Simulation summary

At the r²SCAN level, an O atom (bonded to 1 In, 1 Ga and 1 Zn; 3.24 Å from the defect) at an O vacancy holding one H (charge -1; as H on metal; the missing O was bonded to 1 In, 1 Ga and 1 Zn; nearest metals Zn at 1.8 Å, In at 1.8 Å, In at 2.8 Å, In at 2.9 Å and Ga at 3.1 Å) in amorphous oxide with a metal composition of In:Ga:Zn = 4:2:3 (remark: not checked against measurements; a learned potential made the glass; metals trap two of the electrons, and in HSE06 such forms are almost never as stable as charge +1; without the cell's charged background, about 0.2 eV higher per unit of positive charge; with the core hole its sign may differ) shows an initial-state ΔBE(O 1s) vs. the O mean in the defect-free film of 0.02 eV and an initial-state contribution to the O 1s binding energy shift, referenced to the same atom with no defect present of 0.30 eV.